First-principles data

Formula; Space group; Case; Theory; Remark; Surface energy σ [J m-2]
Hg8Cd7SnO16(2 0 -1); C2/m; -; r2SCAN meta-GGA; may be polar; 0.6
Be2Sn2As3P(1 1 1); C2; -; r2SCAN meta-GGA; may be polar; 0.9
Sc2InS4(4 0 -1); C2/m; -; r2SCAN meta-GGA; -; 0.4
LiMg2InTe4(1 1 0); I-42m; -; r2SCAN meta-GGA; -; 0.4
MgCu5; F-43m; (210) surface; r2SCAN meta-GGA; -; 1.5
Tl2PdBr4(3 0 1); P4/mmm; -; r²SCAN+rVV10; -; 0.3
CaPd2Cu(1 0 7); I4/mmm; -; r2SCAN meta-GGA; -; 0.9
La2Pd4Al3(1 5 0); Cmce; -; DFT (PBEsol); -; 1.3
BaTb2PdO5; P4/mbm; (110) surface; r2SCAN meta-GGA; -; 1.5
HgAl2S4; I-4; (114) surface; r2SCAN meta-GGA; -; 0.6
Nd3TiSb5(11-21); P63/mcm; -; r2SCAN meta-GGA; -; 0.7
CuNi7Ta16O48(0 1 0); P-1; -; r²SCAN+U; -; 1.4
Hf2Fe3Si(11-21); P63/mmc; -; r2SCAN meta-GGA; -; 2.6
Sc4SeS2; Cmcm; (131) surface; r²SCAN+rVV10; -; 1.1
Ta6Mo5Ni; Immm; (123) surface, no spin; r2SCAN meta-GGA; -; 2.8
Zr4SiC2(1 3 0); Cmcm; -; r²SCAN+rVV10; -; 2.0
RuPdAl2(1 0 3); P4/mmm; -; r2SCAN meta-GGA; -; 2.1
Li2MgSiSe4(1 1 0); Pmn21; -; r2SCAN meta-GGA; -; 0.3
Ga2GeSe(1 0 1); P-4m2; -; r²SCAN+rVV10; may be polar; 0.9
BaBiO3; Pm-3m; (221) surface; r2SCAN meta-GGA; perhaps lowered by a distortion; 0.6
lanthanum zirconium oxide (La2Zr2O7); Fd-3m; (2 1 1)-oriented surface; r2SCAN meta-GGA; -; 1.7
monoclinic dibarium titanate(0 1 0); -; -; r²SCAN+rVV10; -; 0.8
strontium boride (SrB6); Pm-3m; (1 1 0)-oriented surface; r2SCAN meta-GGA; -; 2.4
NbRhGe(1 0 1); Pnma; -; r²SCAN+rVV10; -; 2.6
CaAu3Sn2(0 0 1); Pnma; -; r2SCAN meta-GGA; -; 0.6
Sc2BiTe(2 3 0); Pbcm; -; r2SCAN meta-GGA; -; 0.8
La6Sn3O2(0 0 1); I4/mmm; -; r2SCAN meta-GGA; -; 0.5
Lu16Bi15MoO48; R3; (01-12) surface; r2SCAN meta-GGA; -; 0.8
Tb2SiO4Se; Pbcm; (100) surface; r2SCAN meta-GGA; -; 0.7
Cd2GaBi5(1 0 -1); Cm; -; DFT (PBEsol); perhaps lowered by a distortion; 0.4
Cu17Ag23; P1; (011) surface; RPBE; -; 0.7
Rh5Te8; P-3m1; (10-11) surface; r²SCAN+rVV10; -; 0.7